{"formula": "monoclinic Fe4Pt3Co", "sg": "#12", "xc": "PBEsol", "volume [Å³/atom]": 12.8}
{"formula": "MnSn2O2Cl2", "sg": "C2/m", "case": "spins parallel", "xc": "MS1", "largest spin moment on one atom [μB]": 4.512}
{"formula": "SrMg2Hg6", "sg": "Immm", "xc": "HSE06", "volume [Å³/atom]": 25.3}
{"formula": "orthorhombic TaNbB3", "sg": "#38", "case": "ε_[010] = +1.5%, uniaxial", "xc": "PBEsol", "volume [Å³/atom]": 9.9}
{"formula": "hexagonal YIr2Zn3", "sg": "#191", "xc": "OFR2", "remark": "doubtful: it includes the strain energy of another functional's geometry", "energy of formation [eV/atom]": -0.44}
{"formula": "monoclinic Hf2Zr2Se7Te", "sg": "#8", "xc": "vdW-DF-cx", "density of states within about 0.4 eV of the Fermi level [states/eV per atom]": 0.164}
{"formula": "trigonal HfTiBr6", "sg": "#162", "case": "biaxially strained by +3% in the (11-20) plane", "xc": "r²SCAN+D3(BJ)", "remark": "doubtful: the run may have ended in a false, metastable or unconverged electronic or spin state", "net moment [μB/atom]": 0.14}
{"formula": "orthorhombic MgCd2Hg2Te5", "sg": "#44", "xc": "HSE06", "computed smallest direct gap [eV]": 1.056}
{"formula": "TlYbF3", "sg": "Pm-3m", "xc": "HSE06", "remark": "4f levels left out", "computed smallest direct gap [eV]": 5.650, "median energy of the optical transitions [eV]": 9.527}
{"formula": "monoclinic RuO4", "sg": "#15", "case": "ε_[100] = -0.75%, uniaxial", "xc": "r²SCAN+D3(BJ)", "longest distance from Ru to its first shell of neighbours [Å]": 1.689, "mean transverse strain [%]": 0.167}
{"formula": "rhombohedral SrTl2Se2O8", "sg": "#166", "xc": "PBEsol", "volume [Å³/atom]": 16.1}
{"formula": "orthorhombic ZnPb3Se2Te2", "sg": "#65", "xc": "MACE-MPA-0 (machine-learned potential)", "energy of formation [eV/atom]": -0.42}